Formula & Symmetry & Functional & Curie temperature T_C [K] & Magnetic transition temperature (MFA) [K] & Curie–Weiss temperature [K] & Spin-wave stiffness coefficient [meV Å²] & A_ex [pJ/m] \\
\hline
cubic Sr2RhZrO6 & Fm-3m, #225 & r2SCAN & 229 & 319 & 319 & 526 & 1.6 \\